Calculated properties

We ran r2SCAN+rVV10//rev-vdW-DF2 on the reaction tmm* → CH2C(CH)CH2* + H* on Si-terminated tetragonal WSi2(112) (tmm: trimethylenemethane) (remark: not checked against measurements) and found that its reaction energy relative to isolated adsorbed species, without coadsorbate interactions is 0.01 eV.
When the reaction H2* + I* → HI* + H* on Si-terminated TiSi(210) (axes b < c < a) is calculated with rev-vdW-DF2 (remark: not checked against measurements), the reaction energy relative to isolated adsorbed species, without coadsorbate interactions is 1.05 eV.
When the reaction AlCl* → Al* + Cl* on Al/Ni-terminated NiAl(110) is calculated with optB88-vdW//rev-vdW-DF2 (remark: this method puts whole depositions too far uphill), the reaction energy relative to isolated adsorbed species, without coadsorbate interactions is 1.10 eV.
We ran optB88-vdW//rev-vdW-DF2 on the dissociation of adsorbed IrH(CO)$_{2}$ into adsorbed Ir(CO)$_{2}$ and H on Ir(111) (remark: this method puts whole depositions too far uphill) and found that its reaction energy relative to isolated adsorbed species, without coadsorbate interactions is 0.02 eV.
We ran rev-vdW-DF2//r2SCAN+rVV10 on the reaction [C2H5S]* + MoCl5 → Cl* + [C2H5S]MoCl4 at a full inhibitor layer of ethanethiol (bound by EtSH → C2H5S* + ½ H2; 5.9 per nm²) on bare Mo(110) slab (cell footprint 1.54 nm²) (remark: not checked against measurements) and found that its reaction energy between isolated reactants and isolated products is -0.06 eV.
We ran r2SCAN+rVV10//rev-vdW-DF2 on dissociation of adsorbed N$_{2}$H$_{4}$ into 2 adsorbed NH$_{2}$ on Ru(10-15) (remark: not checked against measurements) and found that its reaction energy relative to isolated adsorbed species, without coadsorbate interactions is -2.54 eV.
We ran r2SCAN+rVV10 on the etch step (*N)2(*NH)Si(NH2) + HF(g) → (*N)2SiF(NH2)···*NH2 (HF adding across the Si-N back bond (to *NH), with a neighbouring group of the surface as the proton's relay) on amorphous Si3N4 with 4.3 NH2 and 4.3 NH per nm² (at the Si that starts bonded to N at 1.71, N at 1.71, N at 1.81 and N at 1.85 Å, 1.16 nm² cell) (remark: not checked against measurements; its edge-sharing tetrahedra may be unusually reactive; one patch of a glass that a learned potential made; one site of one small amorphous model; other bonds change too; the surface is metastable, as it has a lower form) and found that its energy of reaction (infinitely separated reactants to product) is -2.96 eV.
We ran rev-vdW-DF2//r2SCAN+rVV10 on the reaction O-H* + AlMe2(OiPr) → O-AlMe2* + iPrOH (AlMe2(OiPr) = isopropoxodimethylaluminium) on methylated amorphous SiO$_{2}$ with 2.8 Si-CH$_{3}$/nm² and 1.4 OH/nm² (model of SiOCH) (cell footprint 1.45 nm²) (remark: not checked against measurements; one patch of a glass that a learned potential made; the slab may have a lower form) and found that its reaction energy to the adsorbed products, relative to the separated reactants is -1.84 eV, its reaction energy between isolated reactants and isolated products is -0.51 eV and its energy of desorption of the volatile product is 1.33 eV.
When the reaction La-O + HF → La-F + H-O of one molecule with one La-O bond in amorphous-phase La$_{2}$O$_{3}$ (one typical reaction site, bond length 2.39 Å, first shell of the attacked La: 6 O, of the leaving O: 4 La at 91°, 99° and 159° to the bond) is calculated with PBE0-D3(BJ) on r2SCAN+rVV10 geometries (remark: the same calculation in r2SCAN+rVV10 missed its lab check on reaction energies; a learned potential made the glass; other bonds change too; the search is unsure in glasses with a metal; the molecule falls apart with no barrier; the attacked bond doesn't fully break), the reaction energy ΔE referenced to the isolated molecule and the bare glass, negative if favorable is -1.41 eV.
When AlCp(CH3CH(CH2)CH3)2(ad) → Al(CH3CH(CH2)CH3)2(ad) + Cp(ad) on IrAl(110) (Al/Ir-terminated) is calculated with optB88-vdW//rev-vdW-DF2 (remark: this method puts whole depositions too far uphill), the reaction energy relative to isolated adsorbed species, without coadsorbate interactions is -0.19 eV.
We ran r2SCAN+rVV10 on the reaction Ru(tmm)(CO)3 → Ru(tmm)(CO)2* + CO* (Ru(tmm)(CO)3 = tricarbonyl(trimethylenemethane)ruthenium) at a full inhibitor layer of 1-hexyne (bound by BuCCH → C6H9* + ½ H2; 5.6 per nm²), less one molecule per cell, on clean TiN(100) surface (cell footprint 1.78 nm²) (remark: not checked against measurements) and found that its reaction energy to the adsorbed products, relative to the separated reactants is -0.14 eV.
We ran rev-vdW-DF2//r2SCAN+rVV10 on the reaction [C2H5S]* + HfCp(NMe2)3 → NMe2* + [C2H5S]Hf(C5H5)(NMe2)2 (HfCp(NMe2)3 = (cyclopentadienyl)tris(dimethylamido)hafnium) at a full inhibitor layer of ethanethiol (bound by EtSH → C2H5S* + ½ H2; 6.1 per nm²) on bare Cu(111) slab (cell footprint 1.48 nm²) (remark: not checked against measurements; a surface atom is drawn up, over an unknown barrier) and found that its reaction energy to the adsorbed products, relative to the separated reactants is 1.93 eV.
When the reaction O-[C3H9Si]* + Hf(MeCp)2Me(OMe) → O-Hf(MeCp)2(OMe)* + [C3H9Si]Me (Hf(MeCp)2Me(OMe) = methoxo(methyl)bis(methylcyclopentadienyl)hafnium) at a full inhibitor layer of (dimethylamino)trimethylsilane (bound by SiMe3(NMe2) + H* → SiC3H9* + C2H7N; 2.5 per nm²), less one molecule per cell, on a-HfO$_{2}$ slab with 6.7 surface OH per nm² (cell footprint 1.19 nm²) is calculated with ωB97M-V//r2SCAN+rVV10 (remark: not checked against measurements; one patch of a glass that a learned potential made), the reaction energy to the adsorbed products, relative to the separated reactants is -1.63 eV and the reaction energy between isolated reactants and isolated products is -0.96 eV.
When the conversion of surface-bound Al(CH$_{3}$)$_{2}$ and WOCl$_{4}$ into surface-bound Al(CH$_{3}$)$_{2}$Cl and WOCl$_{3}$ on W(110) is calculated with optB88-vdW//rev-vdW-DF2 (remark: this method puts whole depositions too far uphill), the reaction energy relative to isolated adsorbed species, without coadsorbate interactions is -0.96 eV.
We ran r2SCAN+rVV10//rev-vdW-DF2 on AlH$_{2}$(N(CH$_{3}$)$_{3}$)* → AlH$_{2}$* + N(CH$_{3}$)$_{3}$* on the Rh(111) surface (remark: this method puts whole depositions too far uphill; a bond is so stretched that an adsorbate may be little more than its pieces; the slab's lower magnetic state isn't used) and found that its reaction energy relative to isolated adsorbed species, without coadsorbate interactions is 0.43 eV.
When H elimination from adsorbed cyclo[CH(SiH$_{3}$)CHCHCHCH] to adsorbed cyclo[CH(SiH$_{2}$)CHCHCHCH] plus adsorbed H on the Si-terminated NiSi$_{2}$(111) surface is calculated with r2SCAN+rVV10//rev-vdW-DF2 (remark: not checked against measurements), the reaction energy relative to isolated adsorbed species, without coadsorbate interactions is -0.70 eV.
When the reaction SiCH3* + H* → CH4* + Si* on Si-terminated C49-TiSi2(021) (axes a < c < b) is calculated with RPBE//rev-vdW-DF2 (remark: not checked against measurements), the reaction energy relative to isolated adsorbed species, without coadsorbate interactions is 0.36 eV.
We ran RPBE//rev-vdW-DF2 on the dissociation of adsorbed CHNH$_{2}$ into adsorbed CNH$_{2}$ and H on Ni(111) (remark: not checked against measurements) and found that its reaction energy relative to isolated adsorbed species, without coadsorbate interactions is -0.71 eV.
We ran optB88-vdW//r2SCAN+rVV10 on the reaction Ge-H* + GeH4 → Ge-GeH3* + H2 on Si0.5Ge0.5(100)-(2×1), with one H on each dimer atom (1.22 nm² cell) (remark: not checked against measurements; one random arrangement of the alloy) and found that its reaction energy to the adsorbed products, relative to the separated reactants is -0.55 eV, its reaction energy between isolated reactants and isolated products is -0.52 eV and its energy of desorption of the volatile product is 0.03 eV.
We ran r2SCAN+rVV10//rev-vdW-DF2 on H loss from C$_{2}$H$_{6}$* to give C$_{2}$H$_{5}$* and H* on the Si-terminated (10-11) facet of hexagonal-phase MoSi$_{2}$ (remark: not checked against measurements) and found that its reaction energy relative to isolated adsorbed species, without coadsorbate interactions is -0.51 eV.